Simulation summary

[LAK with a full core hole on r2SCAN geometries] amorphous In2O3, O atom (neighbours In at 2.15 Å (which has 5 O), In at 2.16 Å (6 O), In at 2.25 Å (4 O), In at 2.34 Å (5 O); 2.33 Å from the defect) at an O vacancy (charge 0; the missing O was bonded to 4 In; nearest metals In at 1.7 Å, In at 2.2 Å, In at 2.3 Å, In at 2.6 Å and In at 3.8 Å) (remark: such values missed their lab check; a learned potential made the glass; it may ionize in a larger cell; includes a lasting rearrangement of the glass): shift of the onset of the O K-edge absorption (relative to the same atom without the defect) = -0.51 eV, shift of the centroid of the O K-edge absorption (relative to the same atom without the defect) = -0.41 eV
[LAK with a full core hole on r2SCAN geometries] amorphous In-Ga oxide (In:Ga = 2:1), O atom (neighbours Ga at 1.88 Å (which has 5 O), Ga at 2.04 Å (5 O), In at 2.15 Å (6 O); 2.49 Å from the defect) at an O vacancy (charge 0; the missing O was bonded to 1 In and 2 Ga; nearest metals Ga at 2.0 Å, In at 2.1 Å, Ga at 2.3 Å, In at 2.4 Å and In at 3.2 Å) (remark: such values missed their lab check; a learned potential made the glass): shift of the onset of the O K-edge absorption (relative to the same atom without the defect) = -0.32 eV, shift of the centroid of the O K-edge absorption (relative to the same atom without the defect) = -0.20 eV
[r2SCAN with a full core hole] amorphous In-Ga-Zn oxide (In:Ga:Zn = 1:4:1), O atom (neighbours Ga at 1.85 Å (which has 3 O), Zn at 1.95 Å (4 O), In at 2.06 Å (6 O); 3.23 Å from the defect) at an O vacancy (charge 0; the missing O was bonded to 3 Ga; nearest metals Ga at 1.4 Å, Ga at 1.6 Å, Ga at 2.1 Å, Ga at 2.8 Å and Ga at 3.4 Å) (remark: such values missed their lab check; a learned potential made the glass): shift of the onset of the O K-edge absorption (relative to the same atom without the defect) = -0.53 eV, shift of the centroid of the O K-edge absorption (relative to the same atom without the defect) = 0.21 eV
[LAK with a full core hole on r2SCAN geometries] amorphous mixed oxide of indium, gallium and zinc in the atomic proportions 3:2:1, O atom (neighbours Ga at 1.82 Å (which has 4 O), Ga at 1.93 Å (4 O), In at 2.08 Å (5 O); 2.7 Å from the defect) at an O vacancy (charge +2; the missing O was bonded to 2 In and 1 Ga; nearest metals In at 2.0 Å, In at 2.4 Å, Ga at 2.6 Å, Ga at 3.0 Å and Ga at 3.4 Å) (remark: such values missed their lab check; a learned potential made the glass): shift of the onset of the O K-edge absorption (relative to the same atom without the defect) = -0.22 eV, shift of the centroid of the O K-edge absorption (relative to the same atom without the defect) = -0.06 eV